Calculated properties

## BaCa₂(AsO₄)₂ [C2/c], nonmagnetic calculation
r²SCAN+rVV10 results
theoretical density: 4.69 g/cm3
cohesive energy: 5.27 eV/atom

## hcp cobalt [P6₃/mmc], nonmagnetic calculation
r2SCAN results
theoretical density: 9.84 g/cm3
cohesive energy: 4.19 eV/atom
DOS(E_F): 2.556 per eV per atom
measured: Co (P63/mmc): cohesive energy 101.6 kcal/mol (enthalpy of atomization); Co (hcp, P63/mmc): density 8.8 g/cm³ (298 K)